First-principles data

When the (11-20) surface of CuO2Br in R-3m (9.4 Å film) is calculated with HSE (remark: doubtful: it includes the strain energy of another functional's geometry), the surface formation energy is 0.31 J/m^2.
We ran r2SCAN+SOC on a (101) slab of ZnPtTi₄ in P4/mmm (film 8.9 angstroms in thickness) and found that its surface formation energy is 2.21 J/m^2.
When a (100) slab of SnInCu in P4/nmm (film 4.5 angstroms in thickness) is calculated with N12, the surface formation energy is 0.60 J/m^2.
We ran HSE on a (100) slab of MnCaSb₂ in P4/nmm (film 4.3 angstroms in thickness) (remark: not the ground state; doubtful: it includes the strain energy of another functional's geometry) and found that its surface formation energy is 0.49 J/m^2.